Calculated properties

Task: estimate the PBEsol result for trigonal FeBaTeO6(11-20) (space group P312) (5.1 Å thick film).
Answer: electron affinity 5.73 eV

Q: What does N12 give for rhombohedral RbBrF2(11-20) (space group R-3m) (6.8 Å thick film)?
A: The electron affinity is 2.66 eV.